Crystal; Case; Functional; Remark; Quadrupole coupling C_Q of ¹¹⁵In [MHz]
amorphous InGaZnO₄ (a-InGaZnO₄); In atom (bonded to 6 O at 2.15 to 2.28 Å), defect-free, quenched sample 1; r²SCAN with semicore states; "such values missed their lab check, which had only other elements; a learned potential made the glass"; -144